At the r²SCAN level, HfOsP in P-62m shows a strain ε of the best symmetry-retaining coincidence lattice with AlN(0001) of 2.7 %, a minimal coincident interface area (MCIA) with AlN(0001) at 2% tolerance of 109 Å² and a lattice mismatch strain with the AlN(0001) substrate at the best simple match of 2.7 %.